DFT results

With r2SCAN, we obtain for the SrLaAsS(11-20) surface (space group R3m) (4.3 Å film) a surface energy of 0.83 J/m2.

With B3PW91, we obtain for Hg substituting for In (Hg_In) in BaInCrF6 (space group P3m1) (1 in 6) (remark: doubtful: the cells may be in different spin or electronic states, so their differences needn't come from the stated change) a net spin moment of the cell of 19 μB.

With r2SCAN+D3(BJ)-ATM, we obtain for the SrMg2O3(010) surface (space group Immm) (4.1 Å film) an electron affinity of 1.44 eV.

With vdW-DF-C09, we obtain for a film with its surfaces parallel to the (110) planes of La5ScZn4 (about 8 Å thick, with Cu for the outermost Zn) a work function of 2.24 eV.

Calculations on Ge substituting for C (Ge_C) in Sc2C (space group P-3m1) (11.1% Ge) with r2SCAN yield a density of states within about 0.4 eV of the Fermi level of 0.765 states/eV per atom.

Calculations on Cl substituting for Se (Cl_Se) (next to 2 Ir and 1 Ni) in IrNiSe4 (space group C2/m) (1 in 24) with BEEF-vdW yield a substitution energy of -0.42 eV.

Calculations on InAl3PSb3 (space group Pm) with HSE06 yield a calculated band gap of 0.75 eV.

With optB88-vdW+U, we obtain for a neutral O interstitial (O_i) in NiCu3 (space group C2/m) (32-atom cell) a density of states within about 0.4 eV of the Fermi level of 0.306 states/eV per atom.

Calculations on Al substituting for Mg (Al_Mg) (12-fold site) in SrMg6Zn4 (space group P-6m2) (1 in 18) with r2SCAN yield a substitution energy of -0.03 eV.

Calculations on the (100) surface of CaBiO2I (space group I4mm) (4.0 Å film) with LDA yield a surface energy of 0.62 J/m2.

Calculations on a neutral Zr vacancy (V_Zr) in a sheet of ZrS2Br2 (30-atom cell) with HSE06 yield a calculated widest gap near the Fermi level of 2.285 eV and a calculated gap between filled and empty levels of 0.257 eV.

With HSE06, we obtain for a neutral Ti vacancy (V_Ti) (site 3 of 3) in HfTi6SiC4 (space group P-6m2) (48-atom cell, from the pure elements) (remark: doubtful: it includes the strain energy of another functional's geometry) a formation energy of 7.97 eV.

With LDA, we obtain for S substituting for Se (S_Se) in InGa3Te3Se (space group P3m1) (1 in 4) (remark: doubtful: it includes the strain energy of another functional's geometry) a substitution energy of -0.24 eV.

Calculations on the Hg2SiTe4(101) surface (space group I-42m) (5.6 Å film) with r2SCAN+rVV10+SOC yield an electron affinity of 3.76 eV.

With HSE06, we obtain for Zr substituting for Y (Zr_Y) (site 2 of 2) in La3Y2ScO9 (space group Cm) (1 in 4) a calculated widest gap near the Fermi level of 3.926 eV, a calculated gap between filled and empty levels of 1.115 eV, a net spin moment of the cell of 1 μB and a largest spin moment on one atom of 0.044 μB.

With LDA, we obtain for a neutral I vacancy (V_I) in TiI2O7 (space group Cmc21) (40-atom cell) a net spin moment of the cell of 1 μB and a largest spin moment on one atom of 0.388 μB.